{"formula": "oxygen on a monolayer of Th on Pb on Th(111)", "xc": "PET-MAD (a learned potential)", "O adsorption energy at 1/4 ML [eV]": -6.92, "O adsorption energy from 1/4 to 1/2 ML [eV]": -6.57, "O adsorption energy from 1/2 to 1 ML [eV]": -6.64, "upright O vibration at 1/4 ML [cm⁻¹]": 405}
{"formula": "atomic oxygen on the Tc monolayer supported on Mo(110) at a strain of +6%", "xc": "r2SCAN (VASP, free layers: 2, layers: 4)", "O adsorption energy at 1/4 ML [eV]": -3.84, "O adsorption energy from 1/4 to 1/2 ML [eV]": -3.77, "O adsorption energy from 1/2 to 1 ML [eV]": -3.02, "upright O vibration at 1/4 ML [cm⁻¹]": 367}
{"formula": "atomic oxygen on the Pt monolayer supported on Ru(0001) at a strain of +2%", "xc": "PET-MAD (a learned potential)", "O adsorption energy at 1/4 ML [eV]": -1.61, "O adsorption energy from 1/4 to 1/2 ML [eV]": -1.05, "O adsorption energy from 1/2 to 1 ML [eV]": 0.0369, "upright O vibration at 1/4 ML [cm⁻¹]": 407}
{"formula": "atomic oxygen on the Zn monolayer supported on Rh(111) at a strain of -3.5%", "xc": "PET-MAD (a learned potential)", "O adsorption energy at 1/4 ML [eV]": -2.86, "O adsorption energy from 1/4 to 1/2 ML [eV]": -2.11, "O adsorption energy from 1/2 to 1 ML [eV]": 0.259, "upright O vibration at 1/4 ML [cm⁻¹]": 448}
{"formula": "atomic oxygen on the Fe monolayer supported on Ni(111) at a strain of +3%", "xc": "PET-MAD (a learned potential)", "O adsorption energy at 1/4 ML [eV]": -4.79, "O adsorption energy from 1/4 to 1/2 ML [eV]": -4.20, "O adsorption energy from 1/2 to 1 ML [eV]": -3.20, "upright O vibration at 1/4 ML [cm⁻¹]": 534}
{"formula": "chemisorbed oxygen on Pd/Pt(111) capped with one monolayer of Pt (+1% strain)", "xc": "BEEF-vdW (Quantum ESPRESSO)", "O adsorption energy at 1/4 ML [eV]": -1.18, "O adsorption energy from 1/4 to 1/2 ML [eV]": -0.647, "change in work function at 1/4 ML [eV]": 0.20, "upright O vibration at 1/4 ML [cm⁻¹]": 402}
{"formula": "atomic oxygen on the Re monolayer supported on W(110) at a strain of -0.7%", "xc": "PET-MAD (a learned potential)", "O adsorption energy at 1/4 ML [eV]": -4.05, "O adsorption energy from 1/4 to 1/2 ML [eV]": -4.08, "O adsorption energy from 1/2 to 1 ML [eV]": -3.54, "upright O vibration at 1/4 ML [cm⁻¹]": 492}
{"formula": "O/V(1 ML)/Ru/Os(0001)", "xc": "PET-MAD (a learned potential)", "O adsorption energy at 1/4 ML [eV]": -6.71, "O adsorption energy from 1/4 to 1/2 ML [eV]": -6.17, "O adsorption energy from 1/2 to 1 ML [eV]": -5.35, "upright O vibration at 1/4 ML [cm⁻¹]": 520}
{"formula": "O/Mo(110) (ε = +2%)", "xc": "HSE06 (our DFT code)", "O adsorption energy at 1/4 ML [eV]": -4.16, "O adsorption energy from 1/4 to 1/2 ML [eV]": -4.07, "O adsorption energy from 1/2 to 1 ML [eV]": -3.37, "change in work function at 1/4 ML [eV]": 0.07}
{"formula": "oxygen on Th(111)", "xc": "the mean of r2SCAN and BEEF-vdW", "O adsorption energy at 1/4 ML [eV]": -5.42, "O adsorption energy from 1/4 to 1/2 ML [eV]": -5.37, "O adsorption energy from 1/2 to 1 ML [eV]": -5.38, "change in work function at 1/4 ML [eV]": 0.00, "upright O vibration at 1/4 ML [cm⁻¹]": 350, "energy of swapping the top two layers under oxygen [eV/atom]": 0.00}
{"formula": "O-covered Al(111)", "xc": "BEEF-vdW (VASP, free layers: 2, k points: 12, layers: 4)", "O adsorption energy at 1/4 ML [eV]": -4.30, "O adsorption energy from 1/4 to 1/2 ML [eV]": -4.62, "O adsorption energy from 1/2 to 1 ML [eV]": -4.89, "change in work function at 1/4 ML [eV]": -0.01, "upright O vibration at 1/4 ML [cm⁻¹]": 366}
{"formula": "O-covered Ir(111)", "xc": "r2SCAN (VASP, four layers)", "O adsorption energy at 1/4 ML [eV]": -1.69, "O adsorption energy from 1/4 to 1/2 ML [eV]": -1.41, "O adsorption energy from 1/2 to 1 ML [eV]": -0.406}
{"formula": "O on the Os(0001)-supported Re monolayer with an interlayer of Ru (slab strained by +7%)", "xc": "BEEF-vdW (Quantum ESPRESSO)", "O adsorption energy at 1/4 ML [eV]": -3.81, "O adsorption energy from 1/4 to 1/2 ML [eV]": -3.63, "O adsorption energy from 1/2 to 1 ML [eV]": -3.22}
{"formula": "O/Re(0001) (ε = +2%)", "xc": "BEEF-vdW (Quantum ESPRESSO, free layers: 2, k points: 12, layers: 4)", "O adsorption energy at 1/4 ML [eV]": -3.66, "O adsorption energy from 1/4 to 1/2 ML [eV]": -3.54, "change in work function at 1/4 ML [eV]": 0.13}
{"formula": "O/Pt(111) (ε = -3.5%)", "xc": "r2SCAN (our DFT code, four layers)", "O adsorption energy at 1/4 ML [eV]": -0.862, "O adsorption energy from 1/4 to 1/2 ML [eV]": -0.655}
{"formula": "O* on the W(110)-supported Mg monolayer", "xc": "PET-MAD (a learned potential)", "O adsorption energy at 1/4 ML [eV]": -5.21, "O adsorption energy from 1/4 to 1/2 ML [eV]": -5.66, "O adsorption energy from 1/2 to 1 ML [eV]": -3.01, "upright O vibration at 1/4 ML [cm⁻¹]": 281}
{"formula": "chemisorbed oxygen on Pt/Ni(111) capped with one monolayer of Ni (+7.7% strain)", "xc": "BEEF-vdW (Quantum ESPRESSO)", "O adsorption energy at 1/4 ML [eV]": -2.62, "O adsorption energy from 1/4 to 1/2 ML [eV]": -1.93, "O adsorption energy from 1/2 to 1 ML [eV]": -0.785, "upright O vibration at 1/4 ML [cm⁻¹]": 404}
{"formula": "chemisorbed oxygen on Ru/Re(0001) capped with one monolayer of Re (-1.3% strain)", "xc": "r2SCAN (VASP)", "O adsorption energy at 1/4 ML [eV]": -3.72, "O adsorption energy from 1/4 to 1/2 ML [eV]": -3.54, "change in work function at 1/4 ML [eV]": 0.10, "upright O vibration at 1/4 ML [cm⁻¹]": 572}
{"formula": "atomic oxygen on the Ir monolayer supported on Pt(111) at a strain of -2.7%", "xc": "PET-MAD (a learned potential)", "O adsorption energy at 1/4 ML [eV]": -3.36, "O adsorption energy from 1/4 to 1/2 ML [eV]": -2.76, "O adsorption energy from 1/2 to 1 ML [eV]": -1.13, "upright O vibration at 1/4 ML [cm⁻¹]": 542}
{"formula": "oxygen on a monolayer of Pb on Pb on Mg(0001) at +10.5% strain", "xc": "PET-MAD (a learned potential)", "O adsorption energy at 1/4 ML [eV]": -2.59, "O adsorption energy from 1/4 to 1/2 ML [eV]": -2.64, "O adsorption energy from 1/2 to 1 ML [eV]": -2.82, "upright O vibration at 1/4 ML [cm⁻¹]": 265}
{"formula": "O/Nb(110) (ε = +1%)", "xc": "the mean of r2SCAN and BEEF-vdW", "O adsorption energy at 1/4 ML [eV]": -4.86, "O adsorption energy from 1/4 to 1/2 ML [eV]": -4.62, "change in work function at 1/4 ML [eV]": -0.10, "upright O vibration at 1/4 ML [cm⁻¹]": 468, "energy of swapping the top two layers under oxygen [eV/atom]": 0.00}
{"formula": "oxygen on a monolayer of Li on Th(111) at -4% strain", "xc": "PET-MAD (a learned potential)", "O adsorption energy at 1/4 ML [eV]": -6.03, "O adsorption energy from 1/4 to 1/2 ML [eV]": -6.17, "O adsorption energy from 1/2 to 1 ML [eV]": -6.18, "upright O vibration at 1/4 ML [cm⁻¹]": 445}
{"formula": "O/Be(0001) (ε = -2.8%)", "xc": "r2SCAN (our DFT code, free layers: 2, k points: 12, layers: 4)", "O adsorption energy at 1/4 ML [eV]": -3.81, "O adsorption energy from 1/4 to 1/2 ML [eV]": -3.37, "O adsorption energy from 1/2 to 1 ML [eV]": -0.492, "upright O vibration at 1/4 ML [cm⁻¹]": 532}
{"formula": "O/Os(1 ML)/Ag/W(110)", "xc": "BEEF-vdW (Quantum ESPRESSO)", "O adsorption energy at 1/4 ML [eV]": -3.70, "O adsorption energy from 1/4 to 1/2 ML [eV]": -2.03, "O adsorption energy from 1/2 to 1 ML [eV]": -1.79, "change in work function at 1/4 ML [eV]": -0.10, "upright O vibration at 1/4 ML [cm⁻¹]": 466}
{"formula": "chemisorbed oxygen on Re/Tc(0001) capped with one monolayer of Tc (+3% strain)", "xc": "the mean of r2SCAN and BEEF-vdW", "O adsorption energy at 1/4 ML [eV]": -3.80, "O adsorption energy from 1/4 to 1/2 ML [eV]": -3.53, "O adsorption energy from 1/2 to 1 ML [eV]": -2.93, "change in work function at 1/4 ML [eV]": 0.26, "upright O vibration at 1/4 ML [cm⁻¹]": 484, "energy of swapping the top two layers under oxygen [eV/atom]": 0.21}
{"formula": "oxygen on a monolayer of Co on Re(0001) at -3% strain", "xc": "the mean of r2SCAN and BEEF-vdW", "O adsorption energy at 1/4 ML [eV]": -2.96, "O adsorption energy from 1/4 to 1/2 ML [eV]": -2.22, "O adsorption energy from 1/2 to 1 ML [eV]": -1.36, "energy of swapping the top two layers under oxygen [eV/atom]": 0.007}
{"formula": "atomic oxygen on the Pd monolayer supported on Rh(111) at a strain of -0.5%", "xc": "PET-MAD (a learned potential)", "O adsorption energy at 1/4 ML [eV]": -1.82, "O adsorption energy from 1/4 to 1/2 ML [eV]": -1.08, "O adsorption energy from 1/2 to 1 ML [eV]": 0.364, "upright O vibration at 1/4 ML [cm⁻¹]": 481}
{"formula": "O/Tc(1 ML)/Re/Ru(0001)", "xc": "r2SCAN (our DFT code)", "O adsorption energy at 1/4 ML [eV]": -3.82, "O adsorption energy from 1/4 to 1/2 ML [eV]": -3.58, "O adsorption energy from 1/2 to 1 ML [eV]": -3.13, "change in work function at 1/4 ML [eV]": 0.24, "upright O vibration at 1/4 ML [cm⁻¹]": 537}
{"formula": "oxygen on a monolayer of Li on Pd on Al(111) at +2% strain", "xc": "PET-MAD (a learned potential)", "O adsorption energy at 1/4 ML [eV]": -4.75, "O adsorption energy from 1/4 to 1/2 ML [eV]": -3.66, "O adsorption energy from 1/2 to 1 ML [eV]": -2.27, "upright O vibration at 1/4 ML [cm⁻¹]": 264}
{"formula": "O/Rh(111) (ε = -2%)", "xc": "BEEF-vdW (Quantum ESPRESSO)", "O adsorption energy at 1/4 ML [eV]": -1.70, "O adsorption energy from 1/4 to 1/2 ML [eV]": -1.12, "O adsorption energy from 1/2 to 1 ML [eV]": -0.103, "change in work function at 1/4 ML [eV]": 0.73, "upright O vibration at 1/4 ML [cm⁻¹]": 482}
{"formula": "O/Y(0001) (ε = -2%)", "xc": "the mean of r2SCAN and BEEF-vdW", "O adsorption energy at 1/4 ML [eV]": -6.24, "O adsorption energy from 1/4 to 1/2 ML [eV]": -6.29, "O adsorption energy from 1/2 to 1 ML [eV]": -6.49, "energy of swapping the top two layers under oxygen [eV/atom]": 0.00}
{"formula": "oxygen on a monolayer of Pt on V on Al(111)", "xc": "PET-MAD (a learned potential)", "O adsorption energy at 1/4 ML [eV]": -0.78, "O adsorption energy from 1/4 to 1/2 ML [eV]": -0.408, "O adsorption energy from 1/2 to 1 ML [eV]": 0.759, "upright O vibration at 1/4 ML [cm⁻¹]": 372}